Tl2O6BrCl [R3m] / DFT-r2SCAN / formation energy per atom: -0.30 eV/atom